{"compound": "cation-ordered orthorhombic zinc titanium nitride", "system": "neutral v_N, N-rich", "method": "DFT-r2SCAN", "ΔE_f [eV]": 3.65}
{"compound": "Ac4Pt3Te", "space_group": "P63/mmc", "system": "neutral Te vacancy, Te-rich", "method": "r²SCAN+rVV10", "ΔE_f [eV]": 4.07}
{"compound": "tetragonal AlInSb2", "space_group": "P-4m2", "system": "neutral v_Al, Al-rich", "method": "r²SCAN+rVV10", "ΔE_f [eV]": 2.75}
{"compound": "orthorhombic lithium gallate", "space_group": "Pna21", "system": "neutral v_O, O-rich", "method": "DFT-r2SCAN", "ΔE_f [eV]": 4.59}
{"compound": "monoclinic zinc diphosphide", "system": "neutral v_Zn, Zn-rich", "method": "DFT-r2SCAN", "ΔE_f [eV]": 2.56}
{"compound": "tetragonal zinc indium telluride", "space_group": "I-4", "system": "neutral v_Te, Te-rich", "method": "r²SCAN+rVV10", "ΔE_f [eV]": 1.97}
{"compound": "triclinic AgHgO2", "space_group": "P-1", "system": "neutral v_O, O-rich", "method": "DFT-r2SCAN", "ΔE_f [eV]": 1.08}
{"compound": "orthorhombic HfN2Zr2", "space_group": "Immm", "system": "neutral v_N, N-rich", "method": "DFT-r2SCAN", "ΔE_f [eV]": 4.03}
{"compound": "orthorhombic Ga9Ru2Tm3", "space_group": "Immm", "system": "neutral v_Tm, Tm-rich", "method": "DFT-r2SCAN", "ΔE_f [eV]": 3.69}
{"compound": "β-silver gallium oxide", "system": "neutral v_O, O-rich", "method": "DFT-HSE06", "ΔE_f [eV]": 3.07}
{"compound": "NaErTi2O6", "space_group": "Pmn21", "system": "neutral O vacancy, O-rich", "method": "DFT-r2SCAN", "ΔE_f [eV]": 5.65}
{"compound": "tetragonal AgAsIn2Se2", "space_group": "I-4m2", "system": "neutral v_In, In-rich", "method": "DFT-r2SCAN", "ΔE_f [eV]": 3.17}
{"compound": "rhombohedral B2Ir7Y3", "space_group": "R-3m", "system": "neutral v_Y, Y-rich", "method": "DFT-r2SCAN", "ΔE_f [eV]": 3.56}
{"compound": "orthorhombic Ag2Ca3Ga9", "space_group": "Pmmn", "system": "neutral v_Ga, Ga-rich", "method": "DFT-r2SCAN", "ΔE_f [eV]": 0.57}
{"compound": "LiPa3O8", "space_group": "Pm-3m", "system": "neutral O vacancy, O-rich", "method": "DFT-r2SCAN", "ΔE_f [eV]": 5.31}
{"compound": "monoclinic La3Ru2Sn3", "space_group": "C2/m", "system": "neutral v_Sn, Sn-rich", "method": "DFT-r2SCAN", "ΔE_f [eV]": 1.53}